1. cadmium silicide (Cd2Si) (#225): DFT-LDA elastic tensor component C44 18.77 GPa, Poisson's ratio νH in the Hill approximation 0.385, polycrystalline longitudinal sound velocity 3.713 km/s, polycrystalline transverse sound velocity 1.605 km/s, Debye temperature ΘD from the average sound velocity 196.0 K
2. ordered ZrTe0.5Se0.5 (#74): SevenNet-l3i5 (machine-learned potential) ω_max(Γ) of the simulation cell 208.4 cm-1, energy of mixing ΔE_mix (reference states: ZrSe and ZrTe, both in space group P4/nmm) -12.61 meV atom⁻¹
3. In2Al2PAsSb2 (#42), +2% uniaxial strain along [100], other dimensions held: PET-OMat-S (machine-learned potential) (remark: without LO-TO splitting) highest phonon wavenumber at q = 0 (without LO–TO splitting) 330 cm-1
4. intermetallic TaIr4Al5 (#123): HSE06 hybrid DFT formation enthalpy -1.00 eV per atom
5. SrGeSeO6 (P312): DFT (PBEsol) (remark: without LO-TO splitting) highest phonon wavenumber at q = 0 (without LO–TO splitting) 710 cm-1
6. Mg2LaS3 (P-3m1): HSE06 hybrid DFT lowest zone-centre optic mode frequency (negative when imaginary) 107.4 cm-1
7. yttrium cadmium silicide (YCdSi) (#189), on the lattice of YAgSi: DFT (PBEsol) ⟨dNN⟩ 2.714 angstrom, mean distance d_avg of the 12 nearest atoms from the Cd site 2.999 angstrom
8. Si5CGe4 (#119): GFN1-xTB (tight binding) (remark: without LO-TO splitting) highest phonon wavenumber at q = 0 (without LO–TO splitting) 428 cm-1